Calculated properties

r2SCAN+rVV10 predicts that Br3 Cl1 Cu1 Rb2 (space group Amm2) (remark: not the ground state; doubtful) has a hole eff. mass (directional harmonic avg.) of 1.589 m_0. vdW-DF2 predicts that Ag2 Cu1 W1 (space group I4/mmm) has a calculated E_g of 0.0 eV. PBE0 gives Ag2 Br3 I1 Na2 (space group P4/mmm) (remark: doubtful: the cell and its end members may not have kept one structure) an energy relative to the composition-weighted average of Na4Br3I and Ag4Br3I in their Pm-3m forms of 14.70 meV atom⁻¹. DFT-HSE06 predicts that Hf2S (space group P63/mmc) has a calculated E_g of 0.0 eV. N12 gives Ca1 Ga2 Ni2 Sc1 (space group P-3m1) a lowest optical-branch frequency at the BZ center (negative for an imaginary mode) of 94.24 cm⁻¹. DFT-r2SCAN predicts that Al1 Hg3 La1 (space group I4mm) (-0.5% (001) biaxial strain) has a lowest optical-branch frequency at the BZ center (negative for an imaginary mode) of 35.77 cm⁻¹. DFT-r2SCAN gives Fe1 Ni5 Te6 (space group R-3) (remark: doubtful) a crystallographic density D_x of 8.082 g/cc, an average nearest-neighbor distance of 2.667 Å, a unit cell dimension a of 7.012 Å, a c-axis lattice parameter of 16.14 Å, an average distance d_avg from Fe to the 8 nearest atoms of 2.721 Å and an average distance d_avg from Ni to the 8 nearest atoms of 2.690 Å. DFT-r2SCAN gives As1 Br3 Zn3 (space group Pm) a static dielectric constant of 9. AM05 gives SrCaNi2Zn (space group Imm2) a formation energy of -0.1 eV/atom. r2SCAN+D3(BJ) predicts that Al2 Hf1 N1 (space group Immm) has a formation energy of -0.6 eV/atom. HISS+SOC predicts that Al4 Ni1 Pt2 Ru1 (space group Cmmm) has a N(E) within ~0.2 eV of E_F of 0.211 states/eV per atom. DFT-HSE06 gives Na2MnSnCl6 (space group R3) a net magnetization of 0.5 μ_B/atom. DFT (LDA) predicts that As2 Ga5 Sb3 (space group Imm2) (using the In5As2Sb3 cell parameters) has a N(E) within ~0.2 eV of E_F of 0.068 states/eV per atom. DFT (LDA) predicts that K1 Mn1 Se2 (space group I-4m2) has a volume of 24 Å³ per atom. r2SCAN+SOC predicts that Al1 Au1 Te2 (space group I-42d) has a formation energy of -0.3 eV/atom. DFT-r2SCAN predicts that Cd3 S2 Te2 Zn1 (space group R3m) has a hole eff. mass (directional harmonic avg.) of 0.278 m_0.